Computed values

* AgBi3O4Cl2 (space group Amm2): DFT-HSE06 calculated minimum direct band gap 3.11 eV, calculated band gap including spin-orbit coupling 2.83 eV, calculated spin-orbit-corrected direct band-gap energy 2.84 eV
* Ba2Sc2O5 (space group Pbam): GW (G0W0 from r2SCAN) calculated minimum direct band gap 4.72 eV, quasiparticle renormalization factor Z at the VBM 0.75, QP renormalization factor Z_CBM 0.82, calculated band gap including spin-orbit coupling 4.59 eV, calculated spin-orbit-corrected direct band-gap energy 4.72 eV
* β-zinc orthophosphate: DFT-HSE06 calculated minimum direct band gap 5.55 eV, calculated band gap including spin-orbit coupling 5.51 eV
* triclinic Sr4Nb2O9 (space group P1): DFT-r2SCAN calculated minimum direct band gap 3.66 eV